DFT results

crystal & case & functional & remark & c-axis optical effective mass of the pure host with the Fermi level rigidly shifted to give the same hole density [m_0] & m*_opt ⊥ c (rigid-band model of the undoped host at the same hole density) [m_0] \\
\hline
InAlP₂ in space group P-4m2 doped to 3.4×10²⁰ cm⁻³ with C on the P sublattice (1.56% of sites) & ordered alloy, periodic array of neutral dopants, at the undoped r2SCAN lattice, no spin-orbit coupling & TASK on r2SCAN geometries & the same calculation in HSE06 missed its lab check & 0.680 & 0.540 \\